First-principles data

At the HSE06 level, a C vacancy near the 4H-SiC/nitrided SiO2 interface, polar faces (5.8 Å into the 4H-SiC from interface 2, the C face, (000-1), of 4H-SiC against nitrided SiO2, at a site bonded to 4 Si) (remark: one site in one model; a metastable level; this method missed its lab check; includes rebonding) shows a vertical (0 → -1) level relative to the valence band maximum of 4H-SiC of 3.34 eV, an ionic relaxation energy in charge state -1 after a vertical transition from charge state 0 of 0.51 eV, a vertical (-1 → 0) level relative to the valence band maximum of 4H-SiC of 2.09 eV, an ionic relaxation energy in charge state 0 after a vertical transition from charge state -1 of 0.73 eV and a mass-weighted distortion ΔQ (0/-1) of 3.1 amu^½ Å. According to HSE06, interstitial C near the interface of Al2O3 on 4H-SiC(0001) (0.7 Å into the amorphous Al2O3 from interface 1, the Si face, (0001), of 4H-SiC against Al2O3, bonded to 1 C + 3 Si at charge +2, bonded to 4 Si at charge -2) (remark: one site in one model; a metastable level; includes a wider rearrangement of the stack; the defect moves or rebonds away from this site; its depth differs with its charge; this method missed its lab check; includes rebonding) has a vertical (+1 → 0) level relative to the valence band maximum of 4H-SiC of 3.17 eV, an ionic relaxation energy in charge state 0 after a vertical transition from charge state +1 of 2.08 eV, a vertical (0 → +1) level relative to the valence band maximum of 4H-SiC of -0.21 eV, an ionic relaxation energy in charge state +1 after a vertical transition from charge state 0 of 1.30 eV and a mass-weighted distortion ΔQ (+1/0) of 20.0 amu^½ Å.